| Formula | System | Functional | Remark | Result |
|---|---|---|---|---|
| freestanding (112)-oriented tetragonal HfO₂ (P42/nmc) thin film with a thickness of 8 cation layers | indexed on a 3.6 × 3.6 × 5.2 Å cell, with 1 H2O taken up on each face per 36 Å² cell | r2SCAN+rVV10 | this method missed its lab check; the bare film is only metastable; it may have no barrier to the lower form; only metastable | reaction energy per H₂O taken up by the bare film (negative if exothermic) -2.716 eV |
| slab model of the orthorhombic Pca21 ZrO₂ (001) surface (free-standing, 6 cation layers) | polar axis c, with 2 HCl taken up on each face per 27 Å² cell, faces named by its polarization as cut | PBEsol on r2SCAN+rVV10 geometries | not checked against measurements; the film left that phase as it relaxed, and what it became depends on the search; rough, as the bare film leaves this phase | reaction energy per HCl taken up by the bare film (negative if exothermic) -1.333 eV |
| a free-standing (001) film of 6 cation layers cut from θ (C2/m) Al2O3 | indexed on a 11.8 × 2.9 × 5.6 Å cell, 2×1 cell, with 1 × (O replaced by 2 F) on each face per 34 Å² cell | PBEsol on r2SCAN+rVV10 geometries | not checked against measurements | oxygen-to-fluorine substitution energy of the bare film per O replaced by 2 F (reactant HF, byproduct H₂O, negative if favorable) -2.384 eV |
| freestanding (110)-oriented tetragonal Hf₀.₅Zr₀.₅O₂ (P42/nmc) thin film with a thickness of 6 cation layers | indexed on a 3.6 × 3.6 × 5.2 Å cell, Hf and Zr in alternate planes, with 2 HF taken up on each face per 26 Å² cell | one-shot HSE06 on r2SCAN+rVV10 orbitals and geometries | not checked against measurements; the bare film is only metastable; it may have no barrier to the lower form; only metastable | reaction energy per HF taken up by the bare film (negative if exothermic) -2.251 eV |